{"formula": "Co5Ni", "sg": "P4/mmm", "case": "on the lattice of Rh5Ni", "xc": "DFT-HSE06", "remark": "doubtful: the run may have ended in a false, metastable or unconverged electronic or spin state; without LO-TO splitting", "highest optical phonon frequency at Γ [cm^-1]": 261}
{"formula": "RhPdAs", "sg": "P4/nmm", "xc": "PET-MAD-S 1.6 (machine-learned potential)", "V/N [A^3/atom]": 15.6}
{"formula": "BaSbSc", "sg": "P4/nmm", "xc": "PET-OMat-S (machine-learned potential)", "second-order elastic constant C44 [GPa]": 13.23, "Poisson's ratio from the Hill-averaged bulk and shear moduli": 0.265, "v_L (polycrystal) [km/s]": 3.027, "transverse acoustic velocity v_T in polycrystalline form [km/s]": 1.712, "elastic Debye temperature θ_D [K]": 175.4}
{"formula": "RbCsAg3AuSb2", "sg": "Cm", "xc": "HISS+SOC", "V/N [A^3/atom]": 38.8}